With HSE06 on r2SCAN+rVV10 geometries, we obtain for Gd-doped polar orthorhombic ZrO2 (Pca2₁) with Gd on 12.5% of cation sites and charge-compensating vacancies on 3.12% of O sites ((001) film at +2% biaxial strain, one quasi-random Zr28Gd4O62 cell) (remark: not checked against measurements; a more distorted form of the stress-free polar phase is lower; 4f levels left out) a computed band gap (counting any defect levels) of 4.97 eV.
With rev-vdW-DF2//r2SCAN+rVV10, we obtain for the etch step (*NH)2(*O)Si(OH) + HF(g) + H2O(g) → (*NH)(*O)SiF(OH) + *NH2 + H2O(g) (HF breaking the Si-N back bond, with H2O as the proton's relay) on amorphous Si2N2O surface with 1.7 NH2/nm², 3.4 OH/nm² and 3.4 NH/nm² (at the Si that starts bonded to O at 1.62, O at 1.66, N at 1.70 and N at 1.73 Å, whose 1.73 Å bond breaks, 1.18 nm² cell) (remark: not checked against measurements; one patch of a glass that a learned potential made; one site of one small amorphous model; the surface is metastable, as it has a lower form) a coadsorption energy E_coads of both reactant molecules (negative = bound) of -1.58 eV.
With rev-vdW-DF2, we obtain for CH3CH2CH2N(CH3)CH3* → CH3CHCH2N(CH3)CH3* + H* on the Ni/Si-terminated NiSi(010) surface (lattice parameters b < a < c) (remark: not checked against measurements) a ΔE of reaction with adsorbates at infinite separation of -0.64 eV.
With HSE, we obtain for an As-on-In substitution in InP (charge +1, 1 unpaired electron) (remark: from a small supercell, whose images affect the defect strongly) a distance between As and its nearest P neighbour of 2.46 Å, a bond-stretching force constant k between As and its nearest P neighbor of 3.9 eV/Å², an As–P distance (2nd to 4th nearest P atoms) of 2.47 Å and a k_stretch(As–P) for the 2nd–4th closest P atoms to As of 3.2 eV/Å².
With HSE06 ΔSCF on r2SCAN+rVV10 geometries, we obtain for a C atom (in C11H24N3Zr; bonded to 3 H and N; one of 6 alike) of reacted ZrCp(NMe2)3 (turned into C11H24N3Zr (with H from the slab, on O)) on hydroxylated α-cristobalite SiO2(101) (single silanols, 4.9 OH/nm²) (coverage 0.61 per nm²) (remark: not checked against measurements; other products may be lower) a C 1s core-level shift (CLS) referenced to C with 3 H and one N as bonded neighbors in an isolated ZrCp(NMe2)3 molecule of 0.32 eV.
Calculations on an O atom (bonded to 3 In; 2.53 Å from the defect) at an O vacancy holding two H (charge 0; as two H on metals; the missing O was bonded to 3 Ga; nearest metals Ga at 1.6 Å, Ga at 2.1 Å, Ga at 2.4 Å, In at 3.3 Å and Ga at 3.4 Å) in a-In-Ga-O (cation ratio In:Ga = 1:1) with HSE06 on r2SCAN geometries (remark: such values missed their lab check; a learned potential made the glass; includes a lasting rearrangement of the glass) yield a ¹⁷O C_Q of 5.43 MHz.
With HSE06 on r2SCAN geometries, we obtain for an O atom (bonded to 4 In; 2.82 Å from the defect) at an O vacancy holding two H (charge +2; as one H on metal and a hydroxyl; the missing O was bonded to 4 In; nearest metals In at 2.2 Å, In at 2.2 Å, In at 2.2 Å, In at 2.7 Å and In at 3.8 Å) in a-In-Ga-O (cation ratio In:Ga = 3:1) (remark: such values missed their lab check; a learned potential made the glass) a ¹⁷O C_Q of -3.40 MHz.
With LAK on r2SCAN geometries, we obtain for an O atom (bonded to 4 In; 3.38 Å from the defect) at an O vacancy (charge +2; the missing O was bonded to 4 In; nearest metals In at 2.1 Å, In at 2.3 Å, In at 2.6 Å, In at 2.7 Å and In at 3.3 Å) in amorphous-phase In2O3 (remark: such values missed their lab check; a learned potential made the glass; the sign means little, as η is near 1) a ¹⁷O C_Q of 1.16 MHz.
Calculations on diffusion of the interstitial H along the coincidence interface of Al3Sc(111) with two sheets of graphene (matched at 3:16 surface cells, rotated by 30°, graphene strained by 1.8% and 1.8%) with rev-vdW-DF2 (remark: the same calculation in r2SCAN missed its lab check; an idealized interface) yield a migration energy along [10-1] of 0.90 eV, a migration energy along [-12-1] of 0.90 eV, a lowest-direction migration energy relative to bulk of 0.75 eV and a migration barrier in the easiest direction minus the bulk's, plus the segregation energy of -0.36 eV.
Calculations on the gas-phase oxygen transfer Rh(hfac)(CO) + N2O → RhO(hfac)(CO) + N2 (hfac: hexafluoroacetylacetonate) with ωB97M-V//ωB97X-D3(BJ) (remark: this method missed its lab check on activation energies; a far lower saddle may exist) yield an enthalpy of activation at 298 K (singlet pathway, from separated reactants) of 54.3 kJ mol⁻¹.
Calculations on an O atom (neighbours In at 2.04 Å (which has 5 O), In at 2.16 Å (5 O), In at 2.17 Å (5 O)) in amorphous In-Zn oxide (In:Zn = 2:1) (defect-free, quenched sample 7, 1 eV broadening, energy scale calibrated to ZnO's measured peak) with r2SCAN with half a core hole (remark: such values missed their lab check; a learned potential made the glass) yield an O K-edge onset energy (σ = 0.25 Mb) of 531.08 eV, an O K-edge XAS centroid (528–548 eV) of 538.21 eV, a photon energy of the 1st of 3 absorption maxima at the oxygen K edge of 533.0 eV, an E_peak (O K-edge XAS, 2nd of 3 peaks) of 537.4 eV and an O K-edge XAS peak energy E_peak (3rd of 3) of 544.2 eV.
With LAK on r2SCAN geometries, we obtain for an O atom (bonded to 3 Ga at 1.83 to 1.91 Å) in amorphous-phase Ga2O3 (defect-free, quenched sample 7) (remark: such values missed their lab check; a learned potential made the glass) a ¹⁷O C_Q of 4.68 MHz.
Calculations on an O atom (bonded to 2 In and 1 Ga; 3.35 Å from the defect) at an O vacancy (charge +2; the missing O was bonded to 2 In and 1 Ga; nearest metals Ga at 2.3 Å, In at 2.5 Å, In at 2.6 Å, Zn at 2.9 Å and In at 3.1 Å) in amorphous In-Ga-Zn oxide (In:Ga:Zn = 3:2:1) with r²SCAN (remark: such values missed their lab check; a learned potential made the glass) yield a ¹⁷O C_Q of 5.69 MHz and a quadrupole asymmetry parameter η of 0.69.
With r2SCAN-D4//ωB97X-D3(BJ), we obtain for gaseous Co(CO)2(NO)(PMe3) (name: dicarbonyl(nitrosyl)(trimethylphosphine)cobalt) (remark: not checked against measurements) a vertical IP of 7.52 eV, an adiabatic IE of 7.37 eV, an AEA of 0.60 eV and a vertical detachment energy of the anion of 1.39 eV.
With detailed balance with unit sticking on optB88-vdW//rev-vdW-DF2, we obtain for Al(C2H5)2(MeCp) adsorbed on Al-terminated D023-ZrAl3(110) (remark: the same calculation in rev-vdW-DF2 missed its lab check on binding energies; some starts fell apart, so it may be short-lived) a log10 k_des (s⁻¹) at 200 °C of 5.0, a log10 k_des (s⁻¹) at 300 °C of 7.3 and a log10 k_des (s⁻¹) at 400 °C of 8.8.
Calculations on the band of the rock of CH3 bonded to Si (mixed with the antisymmetric Si-C stretch of CH3 bonded to Si; the 2nd highest in wavenumber of 3 such; 2 modes per cell) at the reacting site after the step SiMe3(NMe2) → SiMe3* + NMe2* on adsorbate-free Ge(100) with tilted dimers in a p(2×2) arrangement (1.3 nm² cell) with rev-vdW-DF2 (remark: the product may have lower forms) yield an intensity-weighted mean harmonic frequency of 729 cm^-1.
Calculations on Hf0.5Zr0.5O2, polar orthorhombic phase (Pca21) ((101) film at -3% biaxial strain, one quasi-random Hf16Zr16O64 cell, uniform polarization reversal with oxygen crossing the cation planes, through Pbcm) with DFT-LDA (remark: the same calculation in r2SCAN+rVV10 missed its lab check; real films switch at far lower fields) yield a homogeneous-switching coercive field from the path's steepest slope, forward of 15.1 MV/cm and a theoretical intrinsic coercivity from the steepest slope of the polarization-reversal path, backward of 15.1 MV/cm.
With PBEsol on rescaled r2SCAN geometries, we obtain for an isolated [100] nanowire with a diameter of 1.17 nm, made of PtSi (space group Pnma) (40 atoms per repeat, as Pt20Si20) (remark: not checked against measurements; partly reconstructed from the ideal cut) an energy per atom relative to the bulk crystal at 0 K of 0.514 eV/atom and a (E − E_bulk)/A at 0 K (A the nominal surface area) of 1.61 J m⁻².
With rev-vdW-DF2, we obtain for MeCpH adsorbed on Si-terminated HfSi(210) (axes b < c < a) (MeCpH: 1-methylcyclopentadiene) a shortest adsorbate-to-substrate C–Hf bond distance of 2.49 Å, a shortest adsorbate-to-substrate C–Si bond distance of 1.94 Å and a r_max(C–C), adsorbate-internal bonds of 1.55 Å.
With GGA-PBEsol, we obtain for the band of the Hf-N stretch of NH2 bonded to Hf (mixed with the motion of the slab's own bonds; one mode per cell) at the reacting site after the step N-H* + N-Hf(NH2)3* → (N)2Hf(NH2)2* + NH3 (earlier: HfCl4 binds at N-H and loses Cl as HCl, then NH3 replaces the grafted group's Cl with NH2, releasing HCl (three times)) on β-Si3N4(0001) with 6.0 NH2/nm² and 6.0 NH/nm² (1.5 nm² cell) (remark: not checked against measurements; the product may have lower forms; less sure, as it couples to atoms that were held; rough, from few k-points) a total in-plane IR intensity per cell (both components added) of 44 km/mol.
Calculations on gas-phase WOF4 + (CH3)2NNH2 ⟶ WO(CH3N(CH3)NH)F3 + HF with ωB97X-D3(BJ) yield a Δ‡S at 298 K and 1 bar (singlet PES, referenced to separated reactants) of -192.1 J/(mol K) and a change in zero-point energy on going from the free reactants to the singlet transition state of -2.4 kJ mol⁻¹.
With PBEsol ΔSCF on r2SCAN geometries, we obtain for an O atom (bonded to 1 Al at 1.84 Å, 2 Zr at 2.12 to 2.29 Å and 1 W at 2.31 Å; bonded to the added Al; 1.4 Å outside the electrode's outer plane that the polarization points towards) at Al on W's site (0.6 Å outside the electrode's outer plane that the polarization points towards) in a stack of orthorhombic Hf0.5Zr0.5O2 between W(001) electrodes with 6.0 more O per nm² (remark: atoms' shifts narrowly missed their lab check; one small model of the interface; the stack has a lower, rebuilt form; the oxide's binding energies are probably too high) an O 1s XPS peak position in binding energy (EF = 0, calibrated to one measured peak) of 530.79 eV.
Calculations on an O atom (bonded to 2 Ga and 1 Zn; 3.83 Å from the defect) at an O vacancy with one H 3.6 Å away (charge -1; as H on metal; the missing O was bonded to 1 Ga and 3 Zn; the metals nearest to the vacant site are Zn at 1.2 Å, Ga at 1.6 Å, Zn at 2.4 Å, Ga at 3.0 Å and Ga at 3.5 Å) in amorphous In-Ga-Zn-O (In:Ga:Zn = 1:3:2) with HSE06 on r2SCAN geometries (remark: such values missed their lab check; a learned potential made the glass; metals trap two of the electrons, and in HSE06 such forms are almost never as stable as charge +1) yield a ¹⁷O C_Q of 5.43 MHz.
Calculations on an O vacancy with added N near the interface of SiO2 on Si(001) (model 3) (0.4 Å into the amorphous SiO2 from interface 1) with HSE (remark: one site in one model; the defect moves or rebonds away from this site; not checked against measurements) yield a ΔE_pass (molecular N2 reference, EF at Si midgap, negative if exothermic) of -1.58 eV and a passivation energy with NH3, releasing 3/2 H2 (negative if exothermic, Fermi level at Si midgap) of -0.47 eV.